WSSe (R3m, No. 160), 2D sheet, 1 ML / DFT-LDA (remark: doubtful) / electron affinity: 3.71 eV
Ge2SSe (P21/m), sheet, 2 layers / DFT-LDA / electron affinity: 3.84 eV